DFT results

compound	case	method	remark	result
monoclinic HfO2	complex of a substitutional N impurity at the O site and an interstitial H atom, O site with 4 Hf ligands, mean bond length 2.20 Å, net spin moment 1 μB when the charge is -1 and 0 μB when it is -2, metastable geometry at charge -1	DFT-HSE06	one charge is never the lowest (negative U); the pair isn't bound at some charges; the host also self-traps holes; such barriers missed their lab check, and real ones can be far lower	Marcus barrier height for hole trapping at the defect with charge -2 0.13 eV
Si	complex of B on a lattice site and a monovacancy, total magnetization (μB): 0 for q = +1, 1 for q = 0	DD-r²SCAN	the carrier changes its orbital on the way; such barriers missed their lab check, and real ones can be far lower	Marcus activation energy for electron capture by the defect in charge state +1 1.05 eV; Eb,p (classical, CC diagram, q = 0 before capture) 0.01 eV; Marcus barrier height for hole trapping at the defect with charge 0 0.01 eV